Task: estimate the phonons alone in r2SCAN, at 300 K result for TiVB2 (Amm2, #38).
Answer: mean free path of electrons at 300 K in r2SCAN 7.8 nm

Q: What does phonons alone in r2SCAN, at 300 K give for ZrN (R-3m, #166)?
A: The mean free path of electrons at 300 K in r2SCAN is 4.3 nm.